DFT results

ν-DyBO3 (space group P-1)
functional: derived from the study of a defect (r2SCAN, against HSE06's band edges), and from the study of self-trapping (r2SCAN, with the carrier's self-interaction removed)
cost of replacing a hole by a proton: -1.32 eV

trigonal BaMgO2 (space group P3121, No. 152)
functional: derived from the study of a defect (r2SCAN, against HSE06's band edges), and from the study of self-trapping (r2SCAN, with the carrier's self-interaction removed)
cost of replacing a hole by a proton: -0.94 eV

moganite-type AlPO4
functional: derived from the study of a defect (r2SCAN, against HSE06's band edges), and from the study of self-trapping (r2SCAN, with the carrier's self-interaction removed)
cost of replacing a hole by a proton: -1.25 eV

CsBe4(BO3)3 (space group Pnma), interstitial H
functional: derived from the study of a defect (r2SCAN, against HSE06's band edges), and from the study of self-trapping (r2SCAN, with the carrier's self-interaction removed)
cost of replacing a hole by a proton: -0.76 eV

monoclinic Y2O2(O2) (space group C2/m, No. 12), H(i) center
functional: derived from the study of a defect (r2SCAN, against HSE06's band edges), and from the study of self-trapping (r2SCAN, with the carrier's self-interaction removed)
cost of replacing a hole by a proton: -0.43 eV

scheelite ErVO4, H(i) center
functional: derived from the study of a defect (r2SCAN, against HSE06's band edges), and from the study of self-trapping (r2SCAN, with the carrier's self-interaction removed)
cost of replacing a hole by a proton: -1.44 eV

tetragonal Sr12Al14O33 (space group I-4, No. 82)
functional: derived from the study of a defect (r2SCAN, against HSE06's band edges), and from the study of self-trapping (r2SCAN, with the carrier's self-interaction removed)
cost of replacing a hole by a proton: -1.34 eV